First-principles data

Compound & Space group & Functional & Computed E$_g$ [eV] & experiment \\
\hline
mercuric sulfide & C2, #5 & rVV10 & 1.14 & HgS (α (cinnabar, hexagonal), P3121): band gap = 2.0 eV \\